DFT results

LDA gives P substituting for C in SnC2O4 in C2/c (1 in 12) a total magnetization of the cell of 1 Bohr magnetons and a maximum local spin moment of 0.335 Bohr magnetons.

LDA predicts that the (010) surface of Tl3SeF in P2_1/m (t_film = 8.4 Å) has a theoretical energy gap of 1.59 eV.

PBEsol gives neutral antisite S on the Se sublattice in CsAcSSe in R3m (28-atom host supercell, chemical potentials taken from the elemental phases) a defect formation enthalpy ΔHf of -0.21 eV.

r2SCAN predicts that A15-type V3Ge has a DOS near EF (about ±0.4 eV) of 1.198 states/eV per atom.